Simulation summary

[harmonic transition-state theory on rev-vdW-DF2] O2 dissociation (O2* → 2 O*) on Ru(0001) with 2.9 preadsorbed PF3 per nm², surface cell area 1.02 nm² (remark: this method missed its lab check on clean surfaces' barriers; the saddle is mainly another motion than the bond's breaking): log10 of the reverse rate constant in s⁻¹ at 300 °C, per site at unit coverages = -21.5